Calculated properties

We ran r2SCAN on orthorhombic PtHfO<sub>4</sub> (platinum hafnium oxide) (Cmmm, no. 65) and found that its ρ<sub>calc</sub> is 10.30 g cm⁻³ and its cohesive energy (E<sub>coh</sub>) is 6.06 eV per atom.
We ran r2SCAN on rhombohedral CsCrTe<sub>2</sub> (cesium chromium telluride) (R-3m, no. 166) and found that its average electron effective mass is 0.78 m0.